r²SCAN+U+rVV10 run on Al₂TiBr₈ in C2/c finished: root mean square displacement (RMSD) of Br along the crystallographic a axis at 298 K = 0.172 Å, rms displacement u_rms of Br along [010] at T = 298 K = 0.180 Å, u_rms of Br along c at 298 K = 0.155 Å
r2SCAN meta-GGA run on UCoGa5 in P4/mmm finished: u_rms of U along c at 298 K = 0.061 Å, U RMS displacement ⊥ c at 298 K = 0.059 Å, u_rms of Co along c at 298 K = 0.075 Å, Co RMS displacement ⊥ c at 298 K = 0.066 Å, u_rms of Ga along c at 298 K = 0.083 Å, Ga RMS displacement ⊥ c at 298 K = 0.087 Å
r²SCAN+U run on double perovskite Ca₂FeOsO₆ in P2₁/c finished: root mean square displacement (RMSD) of Ca along the crystallographic a axis at 298 K = 0.081 Å, rms displacement u_rms of Ca along [010] at T = 298 K = 0.078 Å, u_rms of Ca along c at 298 K = 0.082 Å, root mean square displacement (RMSD) of Fe along the crystallographic a axis at 298 K = 0.067 Å, rms displacement u_rms of Fe along [010] at T = 298 K = 0.066 Å, u_rms of Fe along c at 298 K = 0.064 Å
r²SCAN+U+rVV10 run on Co(HSeO₃)₂·2H₂O in P2₁/c finished: root mean square displacement (RMSD) of Se along the crystallographic a axis at 298 K = 0.104 Å, rms displacement u_rms of Se along [010] at T = 298 K = 0.120 Å, u_rms of Se along c at 298 K = 0.116 Å, root mean square displacement (RMSD) of O along the crystallographic a axis at 298 K = 0.122 Å, rms displacement u_rms of O along [010] at T = 298 K = 0.139 Å, u_rms of O along c at 298 K = 0.151 Å
r²SCAN+rVV10 run on SrCa₃Se₄ in P4/mmm finished: u_rms of Sr along c at 298 K = 0.095 Å, Sr RMS displacement ⊥ c at 298 K = 0.087 Å, u_rms of Ca along c at 298 K = 0.096 Å, Ca RMS displacement ⊥ c at 298 K = 0.101 Å, u_rms of Se along c at 298 K = 0.092 Å, Se RMS displacement ⊥ c at 298 K = 0.092 Å
r2SCAN meta-GGA run on Y₃Rh₃Ga₈ in Immm finished: root mean square displacement (RMSD) of Ga along the crystallographic a axis at 298 K = 0.081 Å, rms displacement u_rms of Ga along [010] at T = 298 K = 0.086 Å, u_rms of Ga along c at 298 K = 0.084 Å
r2SCAN meta-GGA run on Ca₂RhHfO₆ in P2₁/c finished: root mean square displacement (RMSD) of Ca along the crystallographic a axis at 298 K = 0.083 Å, rms displacement u_rms of Ca along [010] at T = 298 K = 0.079 Å, u_rms of Ca along c at 298 K = 0.086 Å, root mean square displacement (RMSD) of Rh along the crystallographic a axis at 298 K = 0.050 Å, rms displacement u_rms of Rh along [010] at T = 298 K = 0.049 Å, u_rms of Rh along c at 298 K = 0.049 Å
r²SCAN+rVV10 run on SrCaZnSbP in Cmc2₁ finished: root mean square displacement (RMSD) of P along the crystallographic a axis at 298 K = 0.087 Å, rms displacement u_rms of P along [010] at T = 298 K = 0.100 Å, u_rms of P along c at 298 K = 0.097 Å
r²SCAN+U run on YMnGeO₅ in P1̄ finished: root mean square displacement (RMSD) of Ge along the crystallographic a axis at 298 K = 0.067 Å, rms displacement u_rms of Ge along [010] at T = 298 K = 0.061 Å, u_rms of Ge along c at 298 K = 0.061 Å, root mean square displacement (RMSD) of O along the crystallographic a axis at 298 K = 0.085 Å, rms displacement u_rms of O along [010] at T = 298 K = 0.085 Å, u_rms of O along c at 298 K = 0.084 Å
r²SCAN+rVV10 run on Ca₅MnSe₆ in C2/m finished: root mean square displacement (RMSD) of Ca along the crystallographic a axis at 298 K = 0.096 Å, rms displacement u_rms of Ca along [010] at T = 298 K = 0.095 Å, u_rms of Ca along c at 298 K = 0.096 Å, root mean square displacement (RMSD) of Mn along the crystallographic a axis at 298 K = 0.127 Å, rms displacement u_rms of Mn along [010] at T = 298 K = 0.128 Å, u_rms of Mn along c at 298 K = 0.128 Å
r²SCAN+rVV10 run on ReO₂Cl₃ in Pnnm finished: root mean square displacement (RMSD) of Cl along the crystallographic a axis at 298 K = 0.151 Å, rms displacement u_rms of Cl along [010] at T = 298 K = 0.149 Å, u_rms of Cl along c at 298 K = 0.173 Å
r2SCAN meta-GGA run on Sc₂OSe₂ in C2/m finished: root mean square displacement (RMSD) of Se along the crystallographic a axis at 298 K = 0.090 Å, rms displacement u_rms of Se along [010] at T = 298 K = 0.075 Å, u_rms of Se along c at 298 K = 0.090 Å